WRhPtNi (I-4m2), (100) surface, 5.7 Å film / r²SCAN / vacuum work function 4.97 eV
Co2Se3 (R-3c), (0001)-oriented surface, 5.2 Å thick layer / r²SCAN (remark: doubtful) / vacuum work function 5.55 eV
RuPdGa2, (110) film, about 9 Å thick, with In for the outermost Ga / r²SCAN / vacuum work function 4.36 eV
β-Mn-type Mo3Al2C, (001)-oriented surface, 6.8 Å thick layer / r²SCAN / vacuum work function 4.31 eV